Computed values

| Formula | Symmetry | Case | Functional | Remark | Result |
|---|---|---|---|---|---|
| trigonal HgPbS | P3m1 | - | PBEsol+D3(BJ) | doubtful: the gap is so narrow that the bands may be crossed or inverted | calculated lowest direct band-gap energy E_dir 0.807 eV |
| hexagonal TiPdAl | P63/mmc | - | DFT-PBEsol | - | DOS near EF (about ±0.2 eV) 0.704 states/eV per atom; ħω_p (directional average) 4.463 eV; ab-plane unscreened plasma frequency 2.841 eV; bare c-axis plasma frequency ωp,c 6.605 eV; ρ0λ averaged over transport directions 10.51 10⁻¹⁶ Ω m²; product of resistivity and electron mean free path in the ab plane 23.18 10⁻¹⁶ Ω m² |
| rhombohedral MgIn2P2 | R-3m | - | PET-OMat-S (machine-learned potential) | - | GH 26.17 GPa; polycrystalline Young's modulus (Hill) 67.67 GPa; elastic stiffness constant C11 97.43 GPa; elastic stiffness constant C12 34.20 GPa; elastic stiffness constant C13 30.62 GPa; elastic stiffness constant C33 104.0 GPa |
| monoclinic Ca2SnF8 | C2/m | - | DFT-HSE06 | - | calculated lowest direct band-gap energy E_dir 7.080 eV |
| GaAlAsSb | Pmc21 | +1% biaxial strain in the (100) plane | DFT (LDA) | - | strain-induced change in total energy 2.142 meV atom⁻¹; mean biaxial stress (tension positive) 1.335 GPa |
| monoclinic Sn2Pb3Se6 | C2 | - | PET-MAD-S 1.6 (machine-learned potential) | - | GH 16.11 GPa; polycrystalline Young's modulus (Hill) 40.57 GPa; Poisson's ratio νH in the Hill approximation 0.259; polycrystalline longitudinal sound velocity 2.718 km s⁻¹; isotropic aggregate VS 1.550 km s⁻¹; Debye temperature ΘD from the average sound velocity 165.1 K |
| orthorhombic Ag2GeSiSe4 | Fmm2 | - | revTPSS | - | calculated lowest direct band-gap energy E_dir 0.632 eV |
| rhombohedral RbSr2O6At | R-3 | - | DFT-r2SCAN | - | electron effective mass 0.73 mₑ |